DFT results

Q: What does SevenNet-l3i5 (machine-learned potential) give for ordered Ge₀.₆Sn₀.₄Se₀.₂Te₀.₈ (Imm2, no. 44) (+1% biaxial strain in the (001) plane)?
A: The average volume per atom is 29.8 Å^3/atom.